Simulation summary

CaMgCu2Ga2 intermetallic (space group P-3m1) / r2SCAN meta-GGA / absolute value of the nuclear quadrupole coupling constant of magnesium: 3.59 MHz / highest NQR transition frequency for Mg: 1.08 MHz / principal EFG component Vzz at the Cu site: 1.75 ×10²¹ V/m² / asymmetry parameter of the electric field gradient at Cu: 0.00 / absolute value of the nuclear quadrupole coupling constant of copper: 9.32 MHz / highest NQR transition frequency for Cu: 4.66 MHz
SrNF (space group C2/m) / r2SCAN meta-GGA / total magnetic moment per atom: 0.00 Bohr magnetons per atom
scandium zirconium oxide Sc4Zr3O12 (space group P-1) / r2SCAN meta-GGA / bulk modulus: 193 GPa
C6H4CuN6O2 (space group P2_1/m) / r2SCAN+rVV10 / elastic stiffness constant C44: 4.7 GPa / elastic stiffness constant C55: 4.1 GPa / elastic stiffness constant C66: 3.1 GPa / elastic stiffness constant C15: -2.7 GPa / elastic stiffness constant C25: -3.6 GPa / elastic stiffness constant C35: 6.1 GPa
C6H9F6NdO9 (space group P-1) / r2SCAN+rVV10 / H–O nearest-neighbor distance: 0.96 angstrom / H–C nearest-neighbor distance: 1.09 angstrom / C–O nearest-neighbor distance: 1.25 angstrom / C–F nearest-neighbor distance: 1.36 angstrom / Nd–O nearest-neighbor distance: 2.37 angstrom
cesium lead fluoride Cs2PbF4 (space group I4/mmm) / r2SCAN meta-GGA / ΔE(VB1–VB2): 2.61 eV
Na2CoU2(C2O4)6·4H2O (space group P-1) / r2SCAN+U / magnetization: 0.14 T
Sr2Mg4Ag3Zn intermetallic (space group P-4m2) / r2SCAN meta-GGA / mean net atomic charge of Sr from Bader analysis: 1.37 e / mean net atomic charge of Mg from Bader analysis: 1.28 e / mean net atomic charge of Ag from Bader analysis: -2.14 e / mean net atomic charge of Zn from Bader analysis: -1.44 e
barium gallium oxide Ba12Ga3O4 (space group Im-3) / r2SCAN+rVV10 / mean net atomic charge of Ba from Bader analysis: 1.02 e / mean net atomic charge of Ga from Bader analysis: -2.08 e / mean net atomic charge of O from Bader analysis: -1.49 e
MgMnPt6 intermetallic (space group P4/mmm) / r2SCAN meta-GGA / real dielectric function ε1(633 nm): -5.7 / imaginary dielectric function ε2(633 nm): 24
Na3PO4·3H2O (space group R3) / r2SCAN meta-GGA / calculated minimum direct band gap: 5.64 eV
MnInTaO6 (space group P42nm) / r2SCAN+U / abs(m_spin) on Mn (SOC): 2.63 Bohr magnetons
Sb5O7I (space group P-62c) / r2SCAN+rVV10 / mean net atomic charge of Sb from Bader analysis: 1.94 e / mean net atomic charge of O from Bader analysis: -1.30 e / mean net atomic charge of I from Bader analysis: -0.65 e
Ba4CN4 (space group Pnma) / r2SCAN meta-GGA / average QTAIM atomic volume of Ba: 27.6 Å^3 / average QTAIM atomic volume of C: 6.6 Å^3 / average QTAIM atomic volume of N: 20.2 Å^3
La2Au4Zn3Al (space group P-4m2) / r2SCAN meta-GGA / ρλ figure of merit along the worst transport axis: 27.4 ×10⁻¹⁶ Ω m²
Ag2Cl6F (space group C2/c) / r2SCAN+rVV10 / per-atom electron population of the occupied Ag(4d) states: 9.4 / mean energy of the filled silver 4d states measured from the Fermi level: -3.88 eV / per-atom electron population of the occupied Cl(3p) states: 5.2 / mean energy of the filled chlorine 3p states measured from the Fermi level: -2.43 eV / per-atom electron population of the occupied F(2p) states: 5.6 / mean energy of the filled fluorine 2p states measured from the Fermi level: -3.82 eV
SrLaPd10 (space group Pmmm) / r2SCAN meta-GGA / ħω_p (intraband, unscreened): 4.15 eV / lowest unscreened intraband plasma energy over electric-field directions: 3.34 eV / first (lowest) plasmon energy: 7.79 eV / localized surface plasmon resonance quality factor −ε1/ε2 at 633 nm: 0.23 / solar absorptance αs (opaque): 38 % / luminous transmittance of a 10 nm thick film: 24 %
calcium cerium bromide CaCe2Br6 (space group C2/m) / r2SCAN+rVV10 / electron effective mass along b: 13 m₀ / effective mass mn* for electrons 25° away from [101]: 33 m₀
MnZr2TaO8 (space group C2/m) / r2SCAN+U shifted to the HSE06 gap / n (λ = 589 nm, E at 24° to a): 2.09 / nb(589 nm): 2.20 / n (λ = 589 nm, E at 27° to c): 2.34
C7H9ClN4O (space group P-1) / r2SCAN+rVV10 shifted to the HSE06 gap / photon energy at which the direct absorption coefficient reaches 1 μm⁻¹: 4.27 eV / calculated onset–gap separation (E_onset − E_gap): 0.08 eV / photon energy at which the direct absorption coefficient reaches 10 μm⁻¹: 4.34 eV / α_direct at λ = 589 nm: 0.00 per μm / photovoltaic efficiency limit of a 0.5 μm film from direct optical transitions: 0.0 %
La2Ir2Ag intermetallic (space group Immm) / r2SCAN meta-GGA / mean atomic volume: 22.8 A^3/atom
Ba2GaBiSb (space group Pmmn) / r2SCAN+rVV10 / density of states at the Fermi level with spin-orbit coupling: 0.40 per eV per atom
VFe4Rh intermetallic (space group Cmmm) / r2SCAN meta-GGA / CIE L*: 79 / CIELAB a*: 2 / b*: -4 / C*: 5
Ru2CrSi (space group Fm-3m) / HSE06 hybrid DFT / calculated energy gap: 0.57 eV
barium lanthanum manganese oxide Ba4LaMn3O12 (space group R-3m) / r2SCAN+U / per-atom electron population of the occupied Ba(5p) states: 5.9 / mean energy of the filled barium 5p states measured from the Fermi level: -10.80 eV / per-atom electron population of the occupied La(5d) states: 1.3 / mean energy of the filled lanthanum 5d states measured from the Fermi level: -2.60 eV / per-atom electron population of the occupied La(4f) states: 0.3 / mean energy of the filled lanthanum 4f states measured from the Fermi level: -1.61 eV
Ge3Ir2Te3 (space group R-3) / r2SCAN meta-GGA / average QTAIM atomic volume of Ge: 18.1 Å^3 / average QTAIM atomic volume of Ir: 21.4 Å^3 / average QTAIM atomic volume of Te: 28.1 Å^3
barium bismuth iron oxide Ba4Bi3FeO12 (space group Im-3m) / r2SCAN+U / logarithmic volume derivative of the magnetic moment: 0.18 / bulk modulus: 129 GPa
YRh3 intermetallic (space group R-3m) / r2SCAN meta-GGA (remark: metallic, and in good metals electrons carry most of the heat) / K/μ: 3.10 / longitudinal speed of sound: 5.16 km/s / transverse acoustic velocity: 2.45 km/s / vm: 2.76 km/s / Debye temperature θD: 319 K / κ_min: 0.84 W/(m K)
Sc2CBi (space group R-3m) / r2SCAN meta-GGA / bulk modulus: 96 GPa
rubidium lithium tungsten bromide RbLiWBr6 (space group C2/c) / HSE06 hybrid DFT / calculated minimum direct band gap: 1.27 eV
Sc2CoAu intermetallic (space group P4/mmm) / r2SCAN meta-GGA / elastic stiffness constant C11: 179 GPa / elastic stiffness constant C12: 68.9 GPa / elastic stiffness constant C13: 78.2 GPa / elastic stiffness constant C33: 177 GPa / elastic stiffness constant C44: 55.3 GPa / elastic stiffness constant C66: 54.7 GPa
copper iron chromium oxide CuFeCrO4 (space group P4_122) / r2SCAN+U shifted to the HSE06 gap / zero-frequency electronic refractive index: 2.48 / ε_inf: 6.17 / n at 589 nm: 3.06 / birefringence in the long-wavelength limit: 0.089 / birefringence (λ = 589 nm): 0.151 / photon energy at which the direct absorption coefficient reaches 1 μm⁻¹: 2.28 eV